ordered Mg0.5Hg0.25Zn0.25S (space group P3m1) / DFT (PBEsol) / hole mass (harmonic mean over directions): 0.419 m_e / shear modulus (Hill average): 19.40 GPa / Young's modulus (Hill average): 52.69 GPa / elastic constant C11: 87.69 GPa / elastic constant C12: 49.94 GPa
Hf2TiS2Se4 (space group P-3m1), neutral Ti vacancy, 36-site supercell / rVV10 / density of states within about 0.4 eV of the Fermi level: 0.320 states/eV per atom
RhAsTe(001) (space group P2_13), thickness t = 9.2 Å / DFT (PBEsol) / work function: 4.82 eV
Ru3Rh3Co (space group R3m), (11-20) surface, 6.6 Å film / SOGGA / theoretical band gap: 0.00 eV
Heusler TiPd2In(110), thickness t = 9.0 Å / HISS+SOC (remark: doubtful: it includes the strain energy of another functional's geometry) / surface energy: 1.48 J/m²
Sn3Ge13 (space group Cm), Sb substituting for Sn (site 1 of 3), 1 in 6 / DFT (r2SCAN) / theoretical gap between filled and empty levels: 0.000 eV
CsRh2As2(101) (space group I4/mmm), thickness t = 7.7 Å / DFT (r2SCAN) / surface energy: 0.86 J/m²
YScInN3(100) (space group P4/nmm), thickness t = 9.9 Å / PET-OMAD-S+D3(BJ) (machine-learned potential) / surface energy: 2.60 J/m²
Ga2AlN2As (space group P3m1), S substituting for As (next to 1 Al and 3 Ga), 12.5% S / r2SCAN+SOC / density of states within about 0.4 eV of the Fermi level: 0.101 states/eV per atom
Cu2SnTe3 (space group Cm) / mBEEF / density of states within about 0.4 eV of the Fermi level: 0.180 states/eV per atom
ordered Si1.5Ge0.5C(100) (space group Pmn2_1), thickness t = 6.2 Å / DFT (r2SCAN) / ionization energy: 4.99 eV
Sc4C2F3 (space group P-3m1), freestanding sheet, layer count 1 / rVV10 / density of states within about 0.2 eV of the Fermi level: 0.361 states/eV per atom